Simulation summary

* amorphous SiO2 with 4.1 OH/nm², band of the antisymmetric Si-Cl stretch of Cl bonded to Si (the lower in wavenumber of 2 such; one mode per cell) at the reacting site after the step O-H* + SiCl4 → O-SiCl3* + HCl, slab model with a cell area of 1.5 nm²: DFT (PBEsol) (remark: not checked against measurements; one small patch, and a learned potential made the glass; another conformer than in r2SCAN+rVV10; the product may have lower forms; rough, from few k-points) per-cell infrared absorption intensity summed over x and y in the surface plane 92 km/mol
* F-terminated amorphous HfO2 (6.7 F nm⁻²), surface Hf atom (bonded to 3 O and 3 F, and to O of the adsorbate; 2.7 Å below the adsorbate-free surface's top heavy atom) beside intact adsorbed acetic acid, at a coverage of 0.84/nm²: r2SCAN ΔSCF on r2SCAN+rVV10 geometries (remark: its lab check passed, but had no case like this; one small patch, and a learned potential made the glass; the surface is metastable, as it has a lower form; its calibration, in a metal, may not carry over; at best metastable, as a reacted form is lower; a bond of the surface opens; less sure for a transition metal in a compound) Hf 4f7/2 binding energy (referenced to the vacuum level of the adsorbate-free surface, calibrated to one measured line) 22.57 eV
* S diffusion along the Σ5 (310)[001] symmetric tilt grain boundary in bcc Mo: RPBE (remark: the same calculation in r2SCAN missed its lab check) barrier to sulfur migration by an interstitial or interstitialcy mechanism along [001] 1.17 eV, barrier to sulfur migration by an interstitial or interstitialcy mechanism along [1-30] 1.17 eV
* Si(100)-(2×1), with one H on each dimer atom, etch step H(g) → H (on the site's neighbour Si), with the surface's Si-Si parted (the first reaction of H• near the Si-Si back bond of (*Si)2(*SiH)SiH; biaxially strained by -2%), 1.14 nm² cell: r2SCAN+rVV10 zero-point energy correction to the reaction energy relative to the separated reactants 0.18 eV